Computed values

formula  symmetry  system  theory  remark  result
KCa₂La₂BiFe₂TiO₁₂  P1̄  -  r2SCAN meta-GGA  -  ΔEf -2.7 eV per atom
CoOs₂Au₂Al₄  I4mm  -  r2SCAN meta-GGA  the magnetic order is undecided  total magnetic moment per atom 0.0 Bohr magnetons per atom
CoAlTe  C2/m  -  r2SCAN+rVV10  -  ρ_calc 5.34 g/cm³; formation energy ΔEcp relative to the most competing phases 331 meV atom⁻¹; E_coh per atom 3.85 eV per atom
Ba₂NiTiO₆ (112̄0) surface  R3m  on: anion  r2SCAN meta-GGA  -  anion-site hydrogen adsorption energy ΔE_ads -2.30 eV
RaRhCu  Imma  -  DFT (PBEsol)  -  ΔEf 0.1 eV per atom
CoOs4Ir4Au  P-3m1  -  r2SCAN meta-GGA  the magnetic order is undecided  largest site-resolved magnetic moment 2.10 μB; saturation magnetization 0.00 T; modulus of the electron spin polarization P(EF) 0.00 %; energy gain of the FM state over the most stable alternative spin configuration -1 meV per magnetic atom
Ba16LaCu7PaTe7O48  Cmmm  -  r2SCAN+U  the magnetic order is undecided  largest site-resolved magnetic moment 0.73 μB; saturation magnetization 0.01 T; energy gain of the FM state over the most stable alternative spin configuration -13 meV per magnetic atom
Li₂BiAsS₄ (001) surface  P2₁  -  r2SCAN+D4  -  surface energy σ 0.4 J/m2
MgV2O4  I41/amd  neutral O vacancy, O-rich  r2SCAN meta-GGA  -  formation energy E_f 6.0 eV
Si2SeS3  P42/nmc  -  an optimally tuned hybrid (PBE-based)  -  optimally tuned αSR 35.5 %; second central moment of the Wannier function used in the tuning procedure 2.30 Å²
Co₂Sn₁₃  P1̄  -  r2SCAN meta-GGA  -  ΔEf 0.1 eV per atom
Ba4La8Fe8O29  P2  -  r2SCAN+U  the magnetic order is undecided  largest site-resolved magnetic moment 3.88 μB; saturation magnetization 0.04 T; energy gain of the FM state over the most stable alternative spin configuration -94 meV per magnetic atom
dilithium telluride  Pnma  -  r2SCAN+rVV10  -  theoretical E_gap 2.9 eV
Sr₂CoSb₂ (101) surface  I4̄2d  -  r2SCAN+rVV10  may be polar  surface energy σ 0.8 J/m2
SrTi₄(PO₄)₆  R3̄  -  r2SCAN+U  -  ΔEf -2.9 eV per atom
W₃Ni₂Ir₃  Amm2  -  r2SCAN meta-GGA  -  volume per atom 14 A^3/atom